Task: estimate the DFT (r2SCAN) result for NiZr2S4 [Fd-3m, cubic].
Answer: reflectivity (450 nm) 33 %, reflectivity (550 nm) 25 %, reflectivity (633 nm) 41 % and reflectivity (650 nm) 44 %

Task: estimate the DFT (r2SCAN) result for Sr3Pt4Al4 [Cmcm].
Answer: reflectivity (450 nm) 48 %, reflectivity (550 nm) 63 %, reflectivity (633 nm) 60 % and reflectivity (650 nm) 61 %

Q: What does DFT (r2SCAN) give for TaPd3Au4 [C2/m, monoclinic]?
A: The reflectivity (450 nm) is 62 %, the reflectivity (550 nm) is 63 %, the reflectivity (633 nm) is 59 % and the reflectivity (650 nm) is 59 %.

Task: estimate the DFT (r2SCAN) result for YRuCu [Cmcm, orthorhombic].
Answer: reflectivity (450 nm) 57 %, reflectivity (550 nm) 57 %, reflectivity (633 nm) 60 % and reflectivity (650 nm) 61 %

Task: estimate the DFT (r2SCAN) result for YRuPtSi2 [I-4m2].
Answer: reflectivity (450 nm) 38 %, reflectivity (550 nm) 53 %, reflectivity (633 nm) 52 % and reflectivity (650 nm) 52 %

Task: estimate the DFT (r2SCAN) result for Ag4Au3 [Immm].
Answer: reflectivity (450 nm) 40 %, reflectivity (550 nm) 90 %, reflectivity (633 nm) 93 % and reflectivity (650 nm) 94 %

Q: What does DFT (r2SCAN) give for LaAu2Sn2 [P4/nmm]?
A: The reflectivity (450 nm) is 55 %, the reflectivity (550 nm) is 56 %, the reflectivity (633 nm) is 57 % and the reflectivity (650 nm) is 57 %.

Task: estimate the DFT (r2SCAN) result for TiNbGe2As2 [P4mm, tetragonal].
Answer: reflectivity (450 nm) 53 %, reflectivity (550 nm) 49 %, reflectivity (633 nm) 49 % and reflectivity (650 nm) 49 %